First-principles data

According to HSE06+D3(BJ), TeOF2 (Pca21) has a frequency of the lowest Γ-point optical mode (negative values denote imaginary frequencies) of 28.79 cm⁻¹.
According to r2SCAN, LuZn2SbSO5 (P1) has a frequency of the lowest Γ-point optical mode (negative values denote imaginary frequencies) of 91.03 cm⁻¹, a relative permittivity εr (electronic contribution, averaged over directions) of 4.743 and a zero-frequency electronic refractive index (directional average) of 2.178.
According to r2SCAN, YAgTe2 (P3m1) has a frequency of the lowest Γ-point optical mode (negative values denote imaginary frequencies) of 54.98 cm⁻¹ and a κL,c(300 K) of 0.724 W m⁻¹ K⁻¹.
According to r2SCAN, Pt4Pd3Si (I4/mmm) has a frequency of the lowest Γ-point optical mode (negative values denote imaginary frequencies) of 70.06 cm⁻¹.
At the MACE-MPA-0 (machine-learned potential) level, Cd2Ga2O5 (R3m) shows a frequency of the lowest Γ-point optical mode (negative values denote imaginary frequencies) of 38.41 cm⁻¹.
According to PBEsol, SrGa2O4 (Pnma) (at the lattice parameters of SrAl2O4) has a frequency of the lowest Γ-point optical mode (negative values denote imaginary frequencies) of 101.3 cm⁻¹.
According to PET-OMAD-S (machine-learned potential), ordered Sn0.5Ge0.25Si0.25O2 (Cmm2) has a frequency of the lowest Γ-point optical mode (negative values denote imaginary frequencies) of 116.6 cm⁻¹, a lattice thermal conductivity at 300 K, averaged over x, y and z of 17.37 W m⁻¹ K⁻¹ and an orientation-averaged phonon thermal conductivity at 300 K for isotopically pure material of 17.95 W m⁻¹ K⁻¹.
According to PBEsol, CaO2 (Immm) has a frequency of the lowest Γ-point optical mode (negative values denote imaginary frequencies) of 222.7 cm⁻¹, a lattice thermal conductivity at 300 K, averaged over x, y and z of 10.86 W m⁻¹ K⁻¹ and an orientation-averaged phonon thermal conductivity at 300 K for isotopically pure material of 10.95 W m⁻¹ K⁻¹.
According to r2SCAN+rVV10, CaSnCl4 (C2/m) has a frequency of the lowest Γ-point optical mode (negative values denote imaginary frequencies) of 30.61 cm⁻¹.
According to PET-OMat-S (machine-learned potential), Ga2AlN2As (Imm2) has a frequency of the lowest Γ-point optical mode (negative values denote imaginary frequencies) of 118.3 cm⁻¹.
At the MACE-MPA-0 (machine-learned potential) level, ZrTi2GeO8 (I-4) shows a frequency of the lowest Γ-point optical mode (negative values denote imaginary frequencies) of 91.22 cm⁻¹.
At the PBEsol level, GaAl3N3As (P3m1) ((0001) plane strained biaxially by -1.6%) shows a frequency of the lowest Γ-point optical mode (negative values denote imaginary frequencies) of 54.36 cm⁻¹.